Simulation summary

formula; symmetry; system; theory; remark; result
OH⁺ + Sn(OH)2 + 2e⁻ fragmentation channel of gas-phase Sn(OH)3 under electron impact; -; -; r2SCAN-D4//ωB97X-D3(BJ); not checked against measurements; 0 K thermochemical threshold energy 14.87 eV
gas-phase DEA reaction PHCl2 + e⁻ → PHCl + Cl⁻; -; -; PBE0-D3(BJ)//ωB97X-D3(BJ); not checked against measurements; 0 K thermochemical threshold energy -0.21 eV
SiCl3N(CH3)2 adsorbed on Si-terminated IrSi(011) (axes b < a < c); -; -; r2SCAN+rVV10//rev-vdW-DF2; the same calculation in rev-vdW-DF2 missed its lab check; "ΔE_ads (negative for stable adsorption) -1.30 eV; formation energy with respect to gaseous CH4, NH3, SiH4, HCl and H2 -2.31 eV"
gas-phase dissociative ionization e⁻ + Ge(tBu)Cl3 → Ge(tBu)Cl2⁺ + Cl + 2 e⁻; -; -; B2GP-PLYP-D3(BJ)//ωB97X-D3(BJ); not checked against measurements; 0 K thermochemical threshold energy 11.31 eV
gaseous Sc(OMe); -; name: methoxoscandium; ωB97M-V//ωB97X-D3(BJ); not a one-electron transition, so may not be a spectrum's first strong band; "Sc 4s contribution to the hole orbital after ionisation without geometry relaxation 80 %; Sc 3d contribution to the hole orbital after ionisation without geometry relaxation 13 %; proportion of the orbital vacated on vertical ionisation lying outside the occupied shells of the free atoms 7 %; root-mean-square radius of the orbital emptied on vertical ionisation 2.0 Å"
the reaction SiBrI2* → SiBrI* + I* on Si-terminated C54-TiSi2(111); -; -; RPBE//rev-vdW-DF2; -; activation energy from the adsorbed reactant 0.03 eV
gaseous HfH3Cl; -; name: chlorotrihydridohafnium; r2SCAN-D4//ωB97X-D3(BJ); not checked against measurements; "vertical ionisation energy (VIE) 10.69 eV; adiabatic ionization potential with rearrangement of the cation 8.89 eV; E(neutral) − E(anion) with both at the neutral equilibrium geometry 0.57 eV; EA_adiab 0.75 eV; vertical detachment energy of the anion 1.31 eV"
oxygen vacancy near the GeO2/Ge(001) interface; -; 2.1 Å into the amorphous GeO2 from interface 1, total charge 0, reaction: Ge-Ge + H2 → Ge-H + H-Ge; r2SCAN; "one path at one site in one model; may include a change elsewhere in the stack; not checked against measurements"; "EIS relative to neutral site + H2(g) 0.18 eV; transition-state energy relative to the isolated neutral site and gas-phase H2 2.72 eV; FS energy referenced to the separated reactants, neutral site and gas-phase H2 0.76 eV"
Si–O bond rupture in Si(OH)F2-OH on reaction with HF in aqueous medium; -; explicit solvation by 3 further H2O, 1 mol dm⁻³ etchant, by an associative mechanism; ωB97M-V/C-PCM//B3LYP-D4; "this method missed its lab check; the change with temperature is unreliable"; lg(k/s⁻¹) per bond from Eyring theory at 80 °C and c(etchant) = 1 mol/L 5.6
wet-etch step in which HF in water breaks the Sc-O bond of the Sc2O3 cluster model Sc(OH)F(H2O)-OSc(OH)2(H2O); -; pathway with the entering group first bound to the metal, at 1 M etchant with 3 more explicit waters; r2SCAN-D4/SMD//B3LYP-D4; "this method missed its lab check; the change with temperature is unreliable; the metal has fewer neighbors than in many solids, so may react far more easily than its film; the metal may hold too few waters; ωB97M-V's barriers on metals are below measured ones; forms with a further bridge, which can be much lower, were left out"; lg(k/s⁻¹) per bond from Eyring theory at 80 °C and c(etchant) = 1 mol/L 6.8
cobalt monosilicide (CoSi); P2_13, No. 198; Co–vacancy pair on the Si sublattice; PBEsol + transition-state theory with r2SCAN vibrations; "the same calculation in r2SCAN missed its lab check on diffusion in compounds; uses lower magnetic states in which it wasn't relaxed"; log10(D_defect / cm² s⁻¹) at 300 °C -12.2
pristine Rh(111); -; "C atom (in C4H9S; bonded to 3 H and C) of reacted BuSH (split into C4H9S (on Rh) and H (on Rh)), coverage = 1.01/nm2"; PBEsol ΔSCF on r2SCAN+rVV10 geometries; "its lab check passed, but had no case like this; other products may be lower"; EB(C 1s) (EF = 0, calibrated to one experimental line) 284.34 eV
RbTe2O6; Fd-3m, No. 227; after r2SCAN structural relaxation; LAK; its Fermi surface is small, so slight doping could change this greatly; Fermi velocity averaged over the Fermi surface 6.21 ×10⁵ m/s
WOCl4/anatase-TiO2(101), clean surface; -; molecular adsorption, coverage 0.86 nm⁻²; r2SCAN+rVV10; "not checked against measurements; partly dissociated, with a bond stretched by over 18%; at best metastable, as a reacted form is lower in r2SCAN+rVV10"; binding energy to the surface (negative if bound) -1.76 eV
diffusion of the Si self-interstitial along the coincidence interface of Si-terminated CoSi2(111) with bcc Ta(110); -; near-coincidence match 5:8, rotated through 24.7°, Ta layer strained in plane by 0.5% and -1.5%; RPBE; "the same calculation in r2SCAN missed its lab check; an idealized interface; metastable, as the host can rebuild around the defect; the defect's lowest form includes an antisite, and might come apart"; "diffusion barrier along [-101] 0.38 eV; diffusion barrier along [1-21] 0.38 eV; excess migration barrier over bulk for the easiest direction -2.23 eV; migration barrier in the easiest direction minus the bulk's, plus the segregation energy -2.64 eV"
clean (-111)-oriented monoclinic HfO2 surface; -; "Si atom (in H6NSi2; bonded to 3 H and N; one of 2 alike) of reacted trisilylamine (split into SiH3 (on O) and H6NSi2 (on Hf)), coverage = 0.76/nm2"; HSE06 ΔSCF on r2SCAN+rVV10 geometries; "its lab check passed, but had no case like this; other products may be lower"; BE(Si 2p3/2) relative to E_vac of the surface prior to adsorption (single-line experimental calibration) 106.04 eV
decomposition of CH3CH2CH3* into CH3CH2CH2* and H* over the Mo/Si-terminated (110) facet of MoSi2 in its tetragonal phase; -; -; optB88-vdW//rev-vdW-DF2; the same calculation in rev-vdW-DF2 missed its lab check; "activation energy from the adsorbed reactant 1.08 eV; transition-state energy relative to the gas-phase reactant 0.53 eV"
hydroxylated wurtzite ZnO(10-10) slab bearing 3.0 terminal OH groups, 3.0 bridging OH groups and 3.0 H2O molecules per square nanometer; -; band of the O-H stretch of hydrogen-bonded OH bonded to three Zn (4 modes per cell), cell area 1.3 nm²; PBEsol; such values missed their lab check in r2SCAN+rVV10; intensity-weighted harmonic frequency ΣI_iω_i/ΣI_i 2866 1/cm
amorphous SiO2 with 4.1 OH/nm²; -; "bis(cyclopentadienyl)dihydridomolybdenum adsorbed on a full inhibitor layer of bis(dimethylamino)dimethylsilane (bound by SiMe2(NMe2)2 + H* → SiC4H12N* + C2H7N; 2.1 per nm²), supercell area 1.45 nm², p_gas = 10 Pa"; transition-state theory on ωB97M-V//r2SCAN+rVV10; "not checked against measurements; one patch of a glass that a learned potential made; the slab has a lower form; with estimated vibrations"; base-10 logarithm of the equilibrium fractional coverage of the intact adsorbate at 250 °C, without reactions -5.2
pristine surface of amorphous InGaZnO4; -; "surface O atom (bonded to H, Ga and In; donating an H bond to O; 0.3 Å below the adsorbate-free surface's top heavy atom) beside reacted HBr (split into Br (on Zn) and H (on O)), coverage = 0.86/nm2"; PBEsol ΔSCF on r2SCAN+rVV10 geometries; "its lab check passed, but had no case like this; one small patch, and a learned potential made the glass; other products may be lower"; "BE(O 1s) relative to E_vac of the surface prior to adsorption (single-line experimental calibration) 538.23 eV; oxygen 1s core-electron binding energy shift (ΔCEBE) from the same level in the substrate 2.15 eV"
D022 VNi3; I4/mmm; r2SCAN structure; r2SCAN + Boltzmann transport with a constant mean free path; "this method missed its lab check; a component's sign depends on the scattering that is assumed"; "initial slope dρ_H/dB of the ordinary Hall resistivity for B ∥ a at 295 K (negative if electron-like) 0.971 ×10⁻¹⁰ m³/C; normal Hall coefficient at 295 K in a weak magnetic field parallel to c (negative for n-type conduction) -0.310 ×10⁻¹⁰ m³/C; ordinary Hall coefficient R0 in the weak-field limit at 295 K, averaged over directions (negative for electron-like carriers) 0.544 ×10⁻¹⁰ m³/C"
N-covered Ni(100) at a coverage of 1.0 N atoms/nm², starting from the clean surface; -; reaction N(g) → N(surface), 0.96 nm² surface cell; RPBE//r2SCAN+rVV10; "r2SCAN+rVV10 missed its lab check; its electronic state is in doubt"; average reaction energy from zero to this coverage -5.61 eV
ZnO (wurtzite), Cd content 4.17% of cation sites; -; σ = 0, monodomain, single SQS configuration, Zn46Cd2O48; LDA; not checked against measurements; "piezoelectric tensor component e33 1.33 C/m2; piezoelectric tensor component e31 -0.69 C/m2; piezoelectric tensor component e15 -0.54 C/m2; e31,f -1.40 C/m2"
amorphous Ta2O5 with 4.7 OH/nm²; -; "MoO2Cl2 adsorbed on a full inhibitor layer of trimethoxy(propyl)silane (bound by Si(nPr)(OMe)3 + H* → SiC5H13O2* + CH4O; 1.6 per nm²), less one molecule per cell,, 1.27 nm² supercell"; optB88-vdW//r2SCAN+rVV10; "not checked against measurements; one patch of a glass that a learned potential made; the slab has a lower form"; molecular ΔE_ads (negative for binding) -1.18 eV